{"compound": "hexagonal CaZn2", "space_group": "P63/mmc", "method": "DFT (r2SCAN)", "clean-limit coherence length (r2SCAN) [nm]": 1644, "clean-limit London penetration depth (r2SCAN) [nm]": 50, "twice the first moment of the Eliashberg function α²F(ω) in r2SCAN [meV²]": 94, "logarithmic average phonon frequency ω_log in r2SCAN [meV]": 13.2}
{"compound": "Ti4N3", "space_group": "C2/m", "method": "DFT (r2SCAN)", "clean-limit coherence length (r2SCAN) [nm]": 530, "clean-limit London penetration depth (r2SCAN) [nm]": 62, "twice the first moment of the Eliashberg function α²F(ω) in r2SCAN [meV²]": 787, "ω_log [meV]": 35.4}
{"compound": "orthorhombic Ti3MoC3", "space_group": "Cmcm", "method": "DFT (r2SCAN)", "clean-limit coherence length (r2SCAN) [nm]": 2001, "clean-limit London penetration depth (r2SCAN) [nm]": 77, "twice the first moment of the Eliashberg function α²F(ω) in r2SCAN [meV²]": 679, "logarithmic average phonon frequency ω_log in r2SCAN [meV]": 30.3, "clean-limit depairing current density [MA/cm²]": 1}